First-principles data

| Compound | System | Functional | Remark | Mean electronic dielectric constant |
|---|---|---|---|---|
| monoclinic (P21/c) ZrO2 with Y on 12.5% of the cation sites and F on 6.25% of the anion sites | stress-free, one quasi-random Zr28Y4O60F4 cell | PBEsol | not checked against measurements | 5.01 |
| ZrO2 (polar orthorhombic, Pca2_1) with Ce on 6.25% of cation sites, dopants filling adjacent cation planes in turn, the planes perpendicular to the orthorhombic c axis of the polar phase | variable-cell relaxation to zero stress, Zr30Ce2O64 supercell | r²SCAN+rVV10 | not checked against measurements | 5.18 |
| P42/nmc tetragonal ZrO2, Pr on 6.25% of cation sites, compensating O vacancies on 1.56% of O sites | 0 GPa, Zr30Pr2O63 quasirandom supercell, single configuration | PBEsol | not checked against measurements | 5.51 |
| P42/nmc tetragonal HfO2, Sc on 6.25% of cation sites, compensating O vacancies on 1.56% of O sites | polar-phase (111) in-plane lattice, ε_∥ = 0%, this phase in its lowest-energy epitaxial orientation, single quasirandom Hf30Sc2O63 supercell | r²SCAN+rVV10 | not checked against measurements; the tetragonal cell is distorted, and is tetragonal only on average | 4.70 |
| polar orthorhombic (Pca21) ZrO2 with Ca on 3.12% of the cation sites and Mo on 3.12% of the cation sites | stress-free, one quasi-random Zr30CaMoO64 cell | HSE06 | not checked against measurements | 4.68 |
| monoclinic P21/c HfO2 co-doped with Sc (12.5%) and Ta (12.5%) on the cation sublattice | 0 GPa, Hf24Sc4Ta4O64 quasirandom supercell, single configuration | r2SCAN | not checked against measurements | 4.67 |
| tetragonal (P42/nmc) HfO2 with Sm on 18.8% of the cation sites and compensating vacancies on 4.69% of the O sites | stress-free, one quasi-random Hf26Sm6O61 cell | LDA | not checked against measurements; the tetragonal cell is distorted, and is tetragonal only on average; the cell is held, and may deform if free; nearer to cubic than to tetragonal | 5.05 |
| P42/nmc tetragonal HfO2, Nd on 6.25% of cation sites, compensating O vacancies on 1.56% of O sites | polar-phase (001) in-plane lattice, ε_∥ = -2%, this phase in its lowest-energy epitaxial orientation, single quasirandom Hf30Nd2O63 supercell | PBEsol | not checked against measurements; the tetragonal cell is distorted, and is tetragonal only on average | 5.13 |
| polar orthorhombic (Pca21) Hf0.5Zr0.5O2 with Sr on 6.25% of the cation sites and compensating vacancies on 3.12% of the O sites | (111) film at +2% biaxial strain, one quasi-random Hf15Zr15Sr2O62 cell | PBEsol | not checked against measurements; the polar phase is strongly distorted; the atoms moved further after the cell was relaxed, which leaves some stress | 5.16 |
| Gd,Sc-codoped t-ZrO2 (P42/nmc) with 3.12% Gd and 3.12% Sc on the cation sublattice and 1.56% of O sites vacant for charge compensation | 0 GPa, Zr30GdScO63 quasirandom supercell, single configuration | r2SCAN | not checked against measurements | 5.02 |
| La–Gd co-doped polar o-phase ZrO2 (Pca2_1) with La on 6.25% and Gd on 6.25% of cation sites, compensated by vacancies on 3.12% of O sites | 0 GPa, Zr28La2Gd2O62 quasirandom supercell, single configuration | r²SCAN+rVV10 | not checked against measurements; the polar phase is strongly distorted | 4.92 |
| ZrO2 (polar orthorhombic Pca2₁) doped with Cr on 6.25% of the cation sublattice and charge-balanced by vacancies on 1.56% of O sites | 0 GPa, Zr30Cr2O63 quasirandom supercell, single configuration | r²SCAN+rVV10 | not checked against measurements | 5.09 |
| polar orthorhombic (Pca21) HfO2 with Sc on 9.38% of the cation sites and P on 9.38% of the cation sites | stress-free, one quasi-random Hf26Sc3P3O64 cell | r2SCAN | not checked against measurements | 4.47 |
| tetragonal P42/nmc HfO2 with Ce substituting 25% of the cations | 0 GPa, Hf24Ce8O64 quasirandom supercell, single configuration | r²SCAN+rVV10 | not checked against measurements; the tetragonal cell is distorted, and is tetragonal only on average; the cell is held, and may deform if free | 5.33 |
| polar o-HfO2 with 6.25% of the cations replaced by Ti | 0 GPa, Hf30Ti2O64 quasirandom supercell, single configuration | HSE06 | not checked against measurements | 4.51 |
| monoclinic P21/c Hf0.5Zr0.5O2 co-doped with Al (3.12%) and Ta (3.12%) on the cation sublattice | 0 GPa, Hf15Zr15AlTaO64 quasirandom supercell, single configuration | r²SCAN+rVV10 | not checked against measurements | 4.73 |
| tetragonal P42/nmc HfO2 with Y and Nb substituting 6.25% and 6.25% of the cations, respectively | 0 GPa, Hf28Y2Nb2O64 quasirandom supercell, single configuration | r²SCAN+rVV10 | not checked against measurements; the tetragonal cell is distorted, and is tetragonal only on average; the cell is held, and may deform if free | 4.79 |
| P42/nmc tetragonal HfO2, Ni on 6.25% of cation sites, compensating O vacancies on 3.12% of O sites | 0 GPa, Hf30Ni2O62 quasirandom supercell, single configuration | LDA | not checked against measurements; the tetragonal cell is distorted, and is tetragonal only on average | 5.26 |
| P42/nmc-phase ZrO2 with 3.12% Si cation substitution and uncompensated vacancies on 1.56% of the O sites | 0 GPa, Zr31SiO63 quasirandom supercell, single configuration | HSE06 | not checked against measurements | 4.87 |
| tetragonal P42/nmc Hf0.5Zr0.5O2 with Ti substituting 3.12% of the cations | 0 GPa, Zr16Hf15TiO64 quasirandom supercell, single configuration | r²SCAN+rVV10 | not checked against measurements | 4.98 |
| Sc/W co-substituted Pca2₁ Hf0.5Zr0.5O2 (Sc on 6.25% of cation sites, W on 3.12% of cation sites) | 0 GPa, Zr15Hf14Sc2WO64 quasirandom supercell, single configuration | LDA | not checked against measurements | 5.42 |
| HfO2:Y,Gd (P21/c monoclinic), Y on 3.12% and Gd on 3.12% of cation sites, compensating vacancies on 1.56% of O sites | 0 GPa, Hf30YGdO63 quasirandom supercell, single configuration | PBEsol | not checked against measurements | 4.89 |
| iron-doped Hf0.5Zr0.5O2, monoclinic P21/c polymorph, 12.5% cation-site substitution, 3.12% of O sites vacant as compensation | 0 GPa, Hf14Zr14Fe4O62 quasirandom supercell, single configuration | r²SCAN+rVV10 | not checked against measurements | 4.86 |
| Y,Ce-codoped t-ZrO2 (P42/nmc) with 6.25% Y and 3.12% Ce on the cation sublattice and 1.56% of O sites vacant for charge compensation | 0 GPa, Zr29Y2CeO63 quasirandom supercell, single configuration | HSE06 | not checked against measurements | 4.70 |
| ZrO2:Al,F (P21/c monoclinic) with 3.12% cation-site Al and 1.56% anion-site F | 0 GPa, Zr31AlO63F quasirandom supercell, single configuration | r2SCAN | not checked against measurements | 4.77 |
| monoclinic P21/c Hf0.5Zr0.5O2 co-doped with Al (12.5%) and Nb (12.5%) on the cation sublattice | 0 GPa, Hf12Zr12Al4Nb4O64 quasirandom supercell, single configuration | r2SCAN | not checked against measurements | 4.75 |
| ZrO2:Al,Y (P21/c monoclinic), Al on 6.25% and Y on 6.25% of cation sites, compensating vacancies on 3.12% of O sites | 0 GPa, Zr28Al2Y2O62 quasirandom supercell, single configuration | r²SCAN+rVV10 | not checked against measurements | 4.67 |
| Al- and F-doped o-ZrO2 (Pca2₁), Al on 6.25% of cation sites and F on 3.12% of anion sites | 0 GPa, Zr30Al2O62F2 quasirandom supercell, single configuration | PBEsol | not checked against measurements | 5.32 |
| Al–Gd co-doped polar o-phase ZrO2 (Pca2_1) with Al on 6.25% and Gd on 6.25% of cation sites, compensated by vacancies on 3.12% of O sites | 0 GPa, Zr28Al2Gd2O62 quasirandom supercell, single configuration | LDA | not checked against measurements; a more distorted form of the stress-free polar phase is lower | 5.27 |
| HfO2 (polar orthorhombic Pca2₁) doped with Mg on 6.25% of the cation sublattice and charge-balanced by vacancies on 3.12% of O sites | 0 GPa, Hf30Mg2O62 quasirandom supercell, single configuration | LDA | not checked against measurements | 5.00 |
| tetragonal P42/nmc ZrO2 with Ce substituting 6.25% of the cations | 0 GPa, Zr30Ce2O64 quasirandom supercell, single configuration | r2SCAN | not checked against measurements | 5.21 |
| Ta- and N-doped o-HfO2 (Pca2₁), Ta on 3.12% of cation sites and N on 1.56% of anion sites | 0 GPa, Hf31TaO63N quasirandom supercell, single configuration | HSE06 | not checked against measurements | 4.49 |